Within r²SCAN+U, MnSi$_{2}$B$_{2}$O$_{8}$ (space group P321, No. 150) (remark: the magnetic order is undecided) is found to have a maximum local moment m$_{max}$ of 4.40 μB, a μ$_{0M}$ of 0.00 T and an energy of the lowest non-ferromagnetic order relative to the ferromagnetic state of 0.0 meV per magnetic atom. Ti8Cr4InSn3 (space group P-43m) was studied in DFT (r2SCAN), where its maximum local moment m$_{max}$ equals 3.32 μB, its μ$_{0M}$ equals 0.04 T and its magnitude of the spin polarisation P at the Fermi energy equals 86 %. Within DFT (r2SCAN), Cu$_{3}$VO$_{6}$ (space group P$\bar{1}$, No. 2) is found to have a maximum local moment m$_{max}$ of 0.63 μB, a μ$_{0M}$ of 0.00 T and an energy of the lowest non-ferromagnetic order relative to the ferromagnetic state of -4 meV per magnetic atom. Within r²SCAN+rVV10, CeScCdH$_{7}$ (space group C2/m, No. 12) is found to have a maximum local moment m$_{max}$ of 0.89 μB, a μ$_{0M}$ of 0.00 T, a magnitude of the spin polarisation P at the Fermi energy of 0.00 % and an energy of the lowest non-ferromagnetic order relative to the ferromagnetic state of -34 meV per magnetic atom.